DFT results

| formula | system | method | remark | result |
|---|---|---|---|---|
| clean Si(100)-p(2×2) surface with asymmetric dimers | surface Si atom (bonded to 3 Si, and to Cl of the adsorbate; 0.3 Å below the adsorbate-free surface's top heavy atom) beside the adsorbed product of the step SiCl3* → SiCl2* + Cl* (earlier: Si2Cl6 dissociates at its bond to SiCl3; SiCl3 = trichlorosilyl), surface coverage 0.85 nm⁻² | HSE06 ΔSCF on r2SCAN+rVV10 geometries | its lab check passed, but had no case like this; the product may have lower forms | EB(Si 2p3/2) (adsorbate-free surface E_vac = 0, calibrated to one experimental line) 105.18 eV; EB(Si 2p3/2) − EB(substrate Si 2p3/2) 0.89 eV |
| clean Si0.5Ge0.5(100)-p(2×2) with buckled dimers | surface Si atom (bonded to 3 Ge, and to N of the adsorbate; 0.4 Å below the adsorbate-free surface's top heavy atom) beside intact adsorbed HfCp(NMe2)3, surface coverage 0.82 nm⁻² | PBEsol ΔSCF on r2SCAN+rVV10 geometries | its lab check passed, but had no case like this; one random arrangement of the alloy; partly dissociated, with a bond stretched by over 18%; at best metastable, as a reacted form is lower | EB(Si 2p3/2) (adsorbate-free surface E_vac = 0, calibrated to one experimental line) 104.64 eV; EB(Si 2p3/2) − EB(substrate Si 2p3/2) 0.35 eV |
| clean β-Si3N4(0001) surface | surface Si atom (bonded to 3 N, and to O of the adsorbate; 0.2 Å below the adsorbate-free surface's top heavy atom) beside intact adsorbed Ti(OiPr)4, surface coverage 0.67 nm⁻² | PBEsol ΔSCF on r2SCAN+rVV10 geometries | its lab check passed, but had no case like this; the surface is metastable, as it has a lower form | EB(Si 2p3/2) (adsorbate-free surface E_vac = 0, calibrated to one experimental line) 106.98 eV; EB(Si 2p3/2) − EB(substrate Si 2p3/2) 0.25 eV |
| bare W(110) | Si atom (bonded to H, and to 3 W of the surface) of intact adsorbed SiH4, coverage 0.88 per nm² | PBEsol ΔSCF on r2SCAN+rVV10 geometries | its lab check passed, but had no case like this; partly dissociated, with a bond stretched by over 18%; at best metastable, as a reacted form is lower | Si 2p3/2 core-level binding energy relative to EF (calibrated against one experimental peak) 100.22 eV |
| zinc-blende ZnS(110) with one H2S per outermost Zn, two thirds intact and one third as SH + H | Si atom (in C5H16NSi, which has no bond to the surface; bonded to 3 C and N) of reacted SiMe3(NMe2) (turned into C5H16NSi (with H from the slab, with no bond to the surface)), surface coverage 0.82 nm⁻² | HSE06 ΔSCF on r2SCAN+rVV10 geometries | its lab check passed, but had no case like this; the surface is metastable, as it has a lower form; other products may be lower | EB(Si 2p3/2) (adsorbate-free surface E_vac = 0, calibrated to one experimental line) 107.23 eV |
| clean Si-Co-Si trilayer-terminated CoSi2(111) | surface Si atom (bonded to 3 Co and 2 Si, and to Cl of the adsorbate; 0.1 Å below the adsorbate-free surface's top heavy atom; one of 2 alike) beside intact adsorbed SnCl4, surface coverage 0.91 nm⁻² | PBEsol ΔSCF on r2SCAN+rVV10 geometries | its lab check passed, but had no case like this; partly dissociated, with a bond stretched by over 18%; at best metastable, as a reacted form is lower | Si 2p3/2 core-level binding energy relative to EF (calibrated against one experimental peak) 99.52 eV; EB(Si 2p3/2) − EB(substrate Si 2p3/2) -0.05 eV |
| surface of dried amorphous SiO2, with exposed Si atoms under strain and 1.4 free OH per square nanometre | surface Si atom (bonded to 4 O, and to N of the adsorbate; 1.5 Å below the adsorbate-free surface's top heavy atom) beside intact adsorbed SiH2(NEt2)2, surface coverage 0.69 nm⁻² | r2SCAN ΔSCF on r2SCAN+rVV10 geometries | its lab check passed, but had no case like this; one small patch, and a learned potential made the glass; the surface is metastable, as it has a lower form; at best metastable, as a reacted form is lower | EB(Si 2p3/2) (adsorbate-free surface E_vac = 0, calibrated to one experimental line) 109.02 eV; EB(Si 2p3/2) − EB(substrate Si 2p3/2) 0.21 eV; initial-state term of ΔEB(Si 2p3/2) relative to the substrate line 0.68 eV; Si 2p3/2 final-state shift vs. the substrate line -0.47 eV |
| hydroxyl-covered (0001) face of alpha-Al2O3 bearing 15.3 bridged OH groups per square nanometre | Si atom (in a molecule with no bond to the surface; bonded to O and 3 C) of intact adsorbed SiMe3(OEt), surface coverage 0.73 nm⁻² | r2SCAN ΔSCF on r2SCAN+rVV10 geometries | its lab check passed, but had no case like this | EB(Si 2p3/2) (adsorbate-free surface E_vac = 0, calibrated to one experimental line) 105.72 eV |